DFT results

At the GGA-PBEsol level, a neutral manganese vacancy defect (v_{Mn}) in spinel Yb2MnSe4 (supercell of 28 atoms) (remark: doubtful) shows a density of states within about 0.4 eV of the Fermi level of 2.571 states/eV per atom, a spin polarisation near the Fermi level of 54.86 % and a net spin moment of the cell of 7.018 μB.

At the HSE level, Ti5C2N3 (Immm) shows a density of states within about 0.4 eV of the Fermi level of 0.273 states/eV per atom.

According to HISS, a slab model of the (110) surface of WRu2Si (roughly 8 angstroms thick, using the ordered phase's crystallographic axes, outermost ruthenium atoms replaced by nickel) has a computed band gap of 0.00 eV.

According to PBEsol+DMFT, Cr4TiSe8 (P-3m1) has a largest lasting moment of a d shell in the paramagnet of 3.236 μB and a largest instantaneous moment of a d shell of 3.483 μB.

According to GGA-PBEsol, a (100) slab of Sr2Cu2ZnO2S2 (I4/mmm) (slab thickness = 7.9 Å) has an electron affinity of 3.36 eV.

According to GGA-PBEsol, a neutral gallium vacancy defect (v_{Ga}) in Mn2FeGa (Fm-3m) (supercell of 32 atoms) has a density of states within about 0.4 eV of the Fermi level of 1.087 states/eV per atom, a spin polarisation near the Fermi level of 28.84 %, a net spin moment of the cell of 51.71 μB and a largest spin moment on one atom of 2.490 μB.

At the WC level, a neutral gallium vacancy defect (v_{Ga}) in ordered Zr2Ga0.5Al0.5 (P4/mcc) (supercell of 24 atoms) shows a density of states within about 0.4 eV of the Fermi level of 1.148 states/eV per atom.

At the r²SCAN level, a neutral Ru-on-Ti antisite in Ti2RuB2 (P4/mbm) (30-atom cell, from the pure elements) shows a formation energy of 2.41 eV.